Simulation summary

compound & symmetry & expt. & method & result \\
\hline
simple cubic germanium & No. 221 & Ge (Fd-3m): Young's modulus 132 GPa; Ge (diamond cubic, Fd-3m): shear modulus 52 GPa (300 K, square root of c44(c11-c12)/2 from single-crystal constants) & PET-MAD-S 1.6 (machine-learned potential) & GH 37.66 GPa; Hill-averaged Young's modulus 96.10 GPa; second-order elastic constant C11 164.0 GPa; second-order elastic constant C12 25.18 GPa; second-order elastic constant C44 24.39 GPa \\
ordered Hf0.4Ti0.6C & No. 166 & - & PET-MAD-S 1.6 (machine-learned potential) & GH 178.2 GPa; Hill-averaged Young's modulus 423.4 GPa; second-order elastic constant C11 467.0 GPa; second-order elastic constant C12 113.2 GPa; second-order elastic constant C13 107.7 GPa; second-order elastic constant C33 444.7 GPa \\